crystal  symmetry  case  method  remark  result
Ti4C3N  Pm-3m, cubic  O_i^{0}, supercell size: 32 atoms, reference: pure elements  MACE-MPA-0 (machine-learned potential)  -  E_form 1.36 eV
ordered AlSb0.25P0.25As0.5  Pm, monoclinic  -  DFT-PBE  -  volume 24.4 Å3/atom
ordered PtSe0.25S1.75  -  free-standing 2D crystal  LAK  doubtful  ionization energy 6.72 eV
Nb-Co-Pb compound NbCoPb  F-43m, cubic  -  PW91  -  calculated Eg 0.98 eV